Calculated properties

According to r2SCAN + harmonic transition-state theory, migration of the F interstitial in zirconium nitride (ZrN) in Fm-3m (p(HF) = p(H2) = 1 bar, assuming a dilute solution and no compound formation) (remark: not checked against measurements) has a base-10 logarithm of the permeability in atoms per meter per second at 100 °C of -40.8, a base-10 logarithm of the permeability in atoms per meter per second at 400 °C of -14.8 and a base-10 logarithm of the permeability in atoms per meter per second at 800 °C of -2.6.

According to HSE06 on r2SCAN geometries, an In atom (neighbours O at 2.06, 2.12, 2.13, 2.24, 2.27 and 2.60 Å; nearest metal Ga at 3.11 Å; 4.0 Å from the defect) at an O vacancy holding one H (charge 0; as H on metal; the missing O was bonded to 2 Ga and 1 Zn; nearest metals Ga at 1.8 Å, Ga at 2.0 Å, Zn at 2.3 Å, In at 3.4 Å and In at 3.9 Å) in low-density a-InGaZnO4 model with ρ = 5.24 g·cm⁻³ (remark: a learned potential made the glass; it may ionize in a larger cell; this form is never the stable one in HSE06) has a site-projected s spin magnetisation (PAW sphere) of 0.003 electrons, a p spin population ρp inside the atom's PAW sphere of 0.000 electrons and a nd↑ − nd↓ in the atom's PAW sphere of 0.000 electrons.

At the PBEsol level, rutile TiO2 with 1 Hf for Ti in 8 formula units ((110) film clamped to the lattice of MoO2, space group Cm, the ideal rutile cell's axes a ≤ b) (remark: not checked against measurements; for one orientation of the dopants; undoped rutile TiO2 comes out much too soft; includes local shifts around the defects) shows a mean polar off-centring of titanium along the a axis of 0.032 Å, an average Ti polar off-centering along b of 0.032 Å and an average polar shift of Ti in the c direction of 0.001 Å.

According to HSE06 on r2SCAN geometries, an O atom (bonded to 1 In and 3 Zn; 3.05 Å from the defect) at interstitial H (charge -1; as a hydroxyl; nearest metals Zn at 2.2 Å, In at 2.4 Å, In at 2.6 Å, In at 2.7 Å and Ga at 3.0 Å) in amorphous In-Ga-Zn-O (In:Ga:Zn = 3:1:2) (remark: such values missed their lab check; a learned potential made the glass; metals trap two of the electrons, and in HSE06 such forms are almost never as stable as charge +1) has a ¹⁷O C_Q of -1.65 MHz.

At the r2SCAN+rVV10 level, the reaction O-H* + Ru(tmm)(CO)3 → O-Ru(CO)3(tmm·H)* (Ru(tmm)(CO)3 = tricarbonyl(trimethylenemethane)ruthenium) at a full inhibitor layer of (dimethylamino)dimethyl(3,3,3-trifluoropropyl)silane (bound by SiMe2(C2H4CF3)(NMe2) + H* → SiC5H10F3* + C2H7N; 0.7 per nm²) on SiOCH, modeled as methylated amorphous SiO2 with 2.8 Si-CH3 and 1.4 OH per nm² (1.45 nm² periodic slab model) (remark: not checked against measurements; an unconfirmed saddle; one patch of a glass that a learned potential made; the slab may have a lower form) shows a transition-state level, with the zero of energy at the separated reactants of 1.46 eV, an activation energy from the adsorbed state of 2.06 eV and an ETS(inhibited) − ETS(uninhibited), each at its best site of 1.01 eV.

According to ωB97M-V without VV10//ωB97X-D3(BJ), gaseous HfF3(NH3) (name: amminetrifluorohafnium) (remark: not checked against measurements) has a mean static electronic polarisability of 9.30 Å³.

According to RPBE on rescaled rev-vdW-DF2 geometries, outward O diffusion at NiSi(111) (Ni/Si termination) (axes b < a < c, the most weakly bound atom of an adsorbed layer of 10.4 O atoms/nm² (8 per cell), with the others left on the surface, from its most stable site up to 2.15 Å deep to that on the surface) (remark: not checked against measurements; the layer reconstructs the surface, and other reconstructions may be lower; metastable, as a structure with another adatom moved lies lower; the saddle leads to a state with another adatom moved) has an overall classical barrier height (ZPE excluded) of 0.58 eV.

At the HSE06 level, Sn substituting for In in zinc-blende indium arsenide in F-43m (q = +1) shows a shortest Sn–As distance around Sn (×4) of 2.64 Å and a Sn–As bond-stretching stiffness for each of the 4 As atoms closest to Sn of 5.7 eV/Å².